An H atom (of a hydroxyl; nearest O at 0.977 and 1.97 Å; its O has In at 2.08 Å (which has 4 O), In at 2.18 Å (6 O)) at interstitial H (charge -1; as a hydroxyl; nearest metals In at 2.6 Å, Zn at 2.7 Å, In at 2.7 Å, Ga at 3.0 Å and Ga at 3.1 Å) in low-density a-InGaZnO$_4$ (ρ = 4.75 g/cm³) was studied in LAK on r2SCAN geometries (remark: such values missed their lab check, which had only other elements; a learned potential made the glass; metals trap two of the electrons, and in HSE06 such forms are almost never as stable as charge +1), where its ²H C_Q equals 0.257 MHz and its quadrupole asymmetry parameter η equals 0.07.